Calculated properties

Compound & Symmetry & System & Theory & Remark & Calculated band gap [eV] \\
\hline
La2 Sb4 Zn1 & P-4m2, no. 115 & lattice fixed to that of Y$_{2}$ZnSb$_{4}$ & HSE & - & 0.0 \\
gamma''-NbNi3 & I4/mmm & +1.5% biaxial strain in the (001) plane, other dimensions held & AM05 & - & 0.0 \\
C9H5N & P-1 & +3% biaxial strain in the (010) plane & rVV10 & doubtful: the cell may not be fully relaxed & 2.7 \\
Ag1 La1 O2 & R-3m, no. 166 & - & MN12-SX & - & 4.0 \\
C18H14O2S2 & P-1 & - & r2SCANh & - & 1.6 \\
Zn3S2Se & P63mc & at 2 GPa & GW (G0W0@r2SCAN) & - & 3.1 \\
In3GaSe4 & R3m & - & GW (G0W0@r2SCAN) & - & 1.4 \\
Ag3 Cu4 Hf4 Pd1 & Cmmm, no. 65 & - & HSE & - & 0.0 \\